formula; symmetry; method; remark; result
BiLiMn; P4/nmm; r2SCAN+rVV10; -; "largest atomic moment 4.12 μB; magnetisation 0.00 T; lead of parallel spins over the best other order -260 meV per magnetic atom"
CuFe4V3; Cmmm; r2SCAN; the magnetic order is undecided; "largest atomic moment 2.66 μB; magnetisation 0.15 T; size of the spin polarisation at Fermi level 16 %; lead of parallel spins over the best other order -8 meV per magnetic atom"
FeOCl·H2O; P21; r2SCAN+rVV10; -; "largest atomic moment 3.50 μB; magnetisation 0.00 T; lead of parallel spins over the best other order -301.1 meV per magnetic atom"
BeCo4O5; I-4m2; r2SCAN+U; -; "largest atomic moment 2.43 μB; magnetisation 0.00 T; lead of parallel spins over the best other order -85 meV per magnetic atom"
CrGeMnO6; C2/m; r2SCAN+U; -; "largest atomic moment 2.58 μB; magnetisation 0.00 T; lead of parallel spins over the best other order -7.4 meV per magnetic atom"
F5FeMn; C2/m; r2SCAN+U; -; "largest atomic moment 4.04 μB; magnetisation 0.00 T; lead of parallel spins over the best other order -121 meV per magnetic atom"
Cr5O12; Pbcn; r2SCAN+U; -; "largest atomic moment 2.33 μB; magnetisation 0.00 T; lead of parallel spins over the best other order -12 meV per magnetic atom"
Ni6O11Sb2; P-1; r2SCAN+U; -; "largest atomic moment 1.67 μB; magnetisation 0.00 T; lead of parallel spins over the best other order -45 meV per magnetic atom"
CrN4SiV; Imma; r2SCAN; -; "largest atomic moment 2.00 μB; magnetisation 0.00 T; size of the spin polarisation at Fermi level 0.0 %; lead of parallel spins over the best other order -64 meV per magnetic atom"
AlCu3F12Rb2; C2; r2SCAN; -; "largest atomic moment 1.04 μB; magnetisation 0.00 T; lead of parallel spins over the best other order -17 meV per magnetic atom"
Pd2SnV; I4/mmm; r2SCAN; -; "largest atomic moment 2.32 μB; magnetisation 0.00 T; size of the spin polarisation at Fermi level 0.0 %; lead of parallel spins over the best other order -128.3 meV per magnetic atom"
BRuU; Pnma; r2SCAN; -; "largest atomic moment 0.90 μB; magnetisation 0.00 T; size of the spin polarisation at Fermi level 0.0 %; lead of parallel spins over the best other order -5 meV per magnetic atom"